Calculated properties

Calculations on FK3Te [Pm-3m, cubic] (-2.4% biaxial strain parallel to (001)) with PBEsol yield an atomic volume of 27.5 Å3/atom.

With r²SCAN, we obtain for AlGaP2 [P-4m2, tetragonal] a lowest optical-branch frequency at the BZ center (negative for an imaginary mode) of 131.1 cm-1 and a mean clamped-ion dielectric constant of 8.330.

With PBE, we obtain for As4Co3Ni3P2 [Cm, monoclinic] a calculated band gap of 0.00 eV.

Calculations on an isolated sheet of MoS2 (uniaxial strain of -0.5% parallel to the shortest primitive vector) with non-SCC DFTB+LJ (tight binding) yield a calculated band gap of 1.30 eV.

Calculations on BGaP2 [Ima2, orthorhombic] with PBEsol yield a density of 3.791 g/cm3, a mean NN distance of 2.077 Å, an a-axis lattice constant of 7.059 Å, a unit-cell parameter b of 7.125 Å, a cell length c of 9.927 Å and a ⟨dNN⟩ (B site, 4-fold coordination) of 2.063 Å.

Calculations on In3GaO6 [R3] (+1.2% biaxial strain in the (11-20) plane) with PBEsol yield a ΔE vs. the undeformed cell of 2.642 meV per atom and a mean in-plane stress σ∥ (positive = tensile) of 2.949 GPa.

Calculations on As4Ba4MgZn [I222, orthorhombic] (-1.5% biaxial strain parallel to (001)) with PBE yield a longest As bond length in the first coordination shell of 2.676 Å and a strain along the (001) plane normal of 1.001 %.

Calculations on AlGaIn2N4 [Pm, monoclinic] with PBE yield an atomic volume of 13.5 Å3/atom.

With PET-OMat-S (machine-learned potential), we obtain for CdMg3O4 [Pm-3m, cubic] (+2% biaxial strain parallel to (001)) an atomic volume of 11.2 Å3/atom.

Calculations on InGaAsCl [R3m] with r²SCAN (remark: doubtful: it includes the strain energy of another functional's geometry) yield a formation energy per atom of -0.46 eV atom⁻¹.

Calculations on CN4Nb3Ti2 [Immm, orthorhombic] (-1.2% biaxial strain parallel to (010)) with optB88-vdW yield a calculated band gap of 0.00 eV.

Calculations on beta-NiZn [Pm-3m, cubic] (-3.6% strain applied along the [001] axis) with MACE-MPA-0 (machine-learned potential) yield a lowest optical-branch frequency at the BZ center (negative for an imaginary mode) of 206.7 cm-1.

Calculations on AlBiO4 [I-4, tetragonal] with MACE-MPA-0 (machine-learned potential) yield a structural energy difference relative to the P3221 form of 23.64 meV per atom.

With SCAN, we obtain for Pt6Si5 [P2_1/m, monoclinic] a calculated band gap of 0.00 eV.

With PBE, we obtain for Fe2MoO8W [P2, monoclinic] (-0.8% biaxial strain parallel to (010)) a density of electronic states g(E) within roughly 0.4 eV on either side of the Fermi level of 0.475 states/eV per atom, a spin polarization near EF of -99.48 %, a maximum site-projected spin moment of 3.615 μ_B, a ΔE vs. the undeformed cell of 1.150 meV per atom and a mean in-plane stress σ∥ (positive = tensile) of -1.898 GPa.

With PET-MAD-S 1.6 (machine-learned potential), we obtain for AsGa4PSb2 [P3m1, trigonal] a polycrystalline shear modulus in the Voigt-Reuss-Hill approximation of 35.61 GPa, an E_VRH of 88.75 GPa, a c11 of 107.3 GPa, a c12 of 37.12 GPa, a c13 of 25.64 GPa and a c33 of 133.5 GPa.